amorphous In-Zn mixed oxide with a molar In-to-Zn ratio of 1:3, Zn atom (bonded to 3 O; to 4 O without the defect; 1.76 Å from the defect) at an O vacancy (charge 0; the missing O was bonded to 1 In and 3 Zn; nearest metals Zn at 1.7 Å, Zn at 1.8 Å, In at 2.0 Å, Zn at 2.4 Å and In at 3.3 Å); HSE06 on r²SCAN geometries (remark: such values missed their lab check; a learned potential made the glass); quadrupole coupling C_Q of ⁶⁷Zn: 12.8 MHz